Computed values

Mo-on-Mo(110) thermal ALD (precursor: Mo(C3H5)(C5H5)(CO)2, first co-reactant: O$_{3}$, second co-reactant: H$_{2}$), doses: 10 Pa for 2 s then 100 Pa for 10 s then 100 Pa for 10 s, with 5 s purges by a mean-field microkinetic model on r²SCAN+rVV10//rev-vdW-DF2 (worse than guessing on published processes) (remark: this model missed its lab check; the precursor already loosens a ligand as it lands; the model has no sink for the precursor's carbon, so any that stays limits growth; saturation is unsure, as dense layers rebuild the surface; self-limited growth, with solid MoO2 favoured) => net Mo loading per cycle at T = 200 °C 0.97 atoms/nm², net Mo loading per cycle at T = 300 °C 1.4 atoms/nm²